Cu5S in C2/m by optB86b-vdW -> average DOS within approximately ±0.2 eV of the Fermi level 0.328 states/eV per atom
Zr₂TiRh₃ in Immm, orthorhombic, ε = +4.5% along [001], all other strain components zero by r2SCAN meta-GGA -> average DOS within approximately ±0.2 eV of the Fermi level 0.412 states/eV per atom, uniaxial stress σ (positive in tension) 10.20 GPa